r2SCAN meta-GGA run on GaSSc2 in P6_3/mmc finished: formation energy per atom = -1.34 eV atom⁻¹